(101) surface of α-cristobalite SiO₂ with 4.9 Q³ silanols/nm², band of the Mo-H stretch of MoH bonded to two N and O (one mode per cell) at the reacting site after the step O-Mo(NMe2)3* → O-MoH(NMe2)2* + MeN=CH2 (earlier: Mo(NMe2)4 binds at O-H and loses NMe2 as HNMe2), 1.6 nm² supercell / GGA-PBEsol (remark: the product may have lower forms) / ⟨d⟩ of the stretching bonds 1.725 Å